a (11-20)-oriented rhombohedral TiCoAl$_{2}$ surface in R-3m, no. 166 (4.1-Å-thick slab) was studied in r2SCAN+rVV10, where its DOS within ~0.2 eV of E$_{F}$ equals 0.757 states/eV per atom, its spin polarization ratio near the Fermi energy equals -13.53 % and its largest on-site spin moment equals 1.725 μ_B.
Ir substituting for Co in Nb3Co in Pm-3n (1 in 8) was studied in DFT-r2SCAN, where its DOS within ~0.4 eV of E$_{F}$ equals 0.911 states/eV per atom.
a (110)-oriented cubic MgZrRhZn surface in F-43m, no. 216 (6.8-Å-thick slab) was studied in DFT-r2SCAN, where its electron work function equals 3.9 eV.
Within DFT-PBEsol, Sc3Pd2Al3Si in P31m is found to have a DOS within ~0.4 eV of E$_{F}$ of 0.488 states/eV per atom.
Within MACE-MPA-0 (machine-learned potential), the (001) surface of VIr2Al8 in Immm (11.1 Å film) is found to have an E$_{surf}$ of 1.8 J m-2.
Within OFR2, a (100) slab of SrZn$_{2}$Al$_{2}$ (slab thickness of about 8 Å, indexed in the ordered cell, Al atoms nearest the surface replaced with Si) is found to have an electron work function of 3.6 eV.
Within DFT-HSE06, As substituting for Al in MgAl2O4 in Cmcm (1 in 20) is found to have a calculated largest eigenvalue gap in the neighborhood of the Fermi level of 5.094 eV and a calculated highest occupied to lowest unoccupied eigenvalue gap of 5.094 eV.
Within WC, a neutral Te-on-Pt antisite in Pt3SeTe5 in P31m (27-atom cell, from the pure elements) (remark: doubtful: it includes the strain energy of another functional's geometry) is found to have an energy of formation of 1.4 eV.
Within DFT-HSE06, the (010) surface of In3GaPAs3 in Cm (10.5 Å film) is found to have an E$_{surf}$ of 0.6 J m-2.
tetragonal Cs$_{2}$SnCl$_{3}$Br in I4mm, no. 107 was studied in r2SCAN+SOC, where its conduction-band effective mass equals 0.27 m_e.
Within SevenNet-0 (machine-learned potential), a (110)-oriented monoclinic BaAuO$_{2}$ surface in C2/m, no. 12 (8.8-Å-thick slab) is found to have an E$_{surf}$ of 0.8 J m-2.
The (11-20) surface of Pb2CdSnTe4 in R3m (11.2 Å film) was studied in DFT-PBEsol, where its calculated E$_{g}$ equals 0.5 eV.